Computed values

Nb<sub>4</sub>CN<sub>2</sub> (space group I4/mmm), (1 0 0) face, 11.1 Å film by DFT (PBE) → calculated band gap 0.0 eV
NbWSSe3 (space group P3m1) by PBE+D3(BJ) → a 3.311 Å, c-axis lattice parameter 12.52 Å